DFT results

DyCr4Al8 [I4/mmm] / r²SCAN (remark: 4f moments left out) / maximum local magnetic moment 2.89 Bohr magnetons / saturation magnetization 0.00 T / Fermi-level spin polarization magnitude 0.00 % / energetic preference for ferromagnetism over the lowest-lying alternative ordering -407 meV per magnetic atom
Ge₂N₆Sr₅ [P2₁2₁2₁, orthorhombic], sodium-on-strontium substitution (Na_Sr) / r2SCAN, against HSE06's band edges / donor ionization energy 2.14 eV / ionisation energy of the defect's deepest level with respect to the closer band edge 0.61 eV / depth of the impurity acceptor level above the top of the valence band 0.61 eV
CuLaPtSn₂ [P2₁/m, monoclinic] / r²SCAN / calculated electronic band gap 0.00 eV
As₂Ga₄GeSe [I4̄2m, tetragonal], (110) face / r2SCAN+rVV10 / E_surf 0.81 J/m²
Pd₁₃S₂ [P1̄, triclinic], (001) face / RPBE / workfunction 4.75 eV
Na₂O₁₀Te₂U [C2/m, monoclinic] / r2SCAN+rVV10 / V/N 13.6 Å^3/atom
MgS2O7 [P-1] / G0W0 with the Bethe-Salpeter equation (from r2SCAN) / calculated Eg^opt (G0W0+BSE) 8.24 eV / lowest direct excitonic transition energy from G₀W₀ and the Bethe–Salpeter equation 8.24 eV / calculated binding energy of the exciton associated with the optical gap 1.87 eV
NiO₄Os [Cmmm, orthorhombic], face: (3 1 1) / a learned potential, on slabs that it relaxed and DFT didn't / area-weighted surface energy of the Wulff shape (MLIP-relaxed slabs, no DFT relaxation) 1.197 J/m² / fractional contribution of the dominant facet family to the Wulff surface area, using MLFF-relaxed rather than DFT-relaxed slabs 41 % / flatness of the Wulff construction from slabs optimized with a machine-learned interatomic potential and not with DFT 1.04 / Wulff shape elongation (MLIP-relaxed slabs, no DFT relaxation) 1.29 / sphericity of the equilibrium crystal shape from slabs relaxed with a machine-learning potential rather than DFT 0.90 / area fraction of {311} facets in the Wulff shape (MLIP-relaxed slabs, no DFT relaxation) 41 %
C₄Ta₂V₃ [C2/m, monoclinic] / r²SCAN / density 9.76 g/cm³ / ΔE vs. competing phases 89 meV atom⁻¹ / crystal binding energy relative to isolated atoms 7.28 eV atom⁻¹ / total density of states (TDOS) at EF 0.41 per eV per atom
As₈BrF₄₇In₈ [P1, triclinic] / HSE / calculated electronic band gap 3.85 eV
KCu4As2 [R-3m] / r²SCAN / V/N 17.8 Å^3/atom
LaMoO4 [P21/c], (010) surface / r²SCAN / E_surf 0.74 J/m²
Ti2NbC2 [C2/c] / r²SCAN / shear modulus of elasticity 128 GPa / modulus of elasticity 316 GPa
CrFeMgO₄ [Imma, orthorhombic], (001) face / r2SCAN+U / E_surf 1.39 J/m²
fergusonite LuNbO4 [C2/c] / DD-r2SCANH with spin-orbit coupling / difference between the lowest direct and fundamental band gaps (E_dir − Eg) in DD-r2SCANH 0.10 eV
Cl₄K₂Mg [I4/mmm, tetragonal] / evGW0 / calculated electronic band gap 8.67 eV